Calculated properties

[G0W0 from HSE06 (with r2SCAN's spin-orbit coupling added)] PbTiSe3 [Pnma, no. 62], start: HSE06: lowest direct QP gap from one-shot GW on HSE06 with spin-orbit interaction included = 0.84 eV, smallest vertical gap relative to the band gap E_g, both from HSE06-based G₀W₀ with spin-orbit effects included = 0.00 eV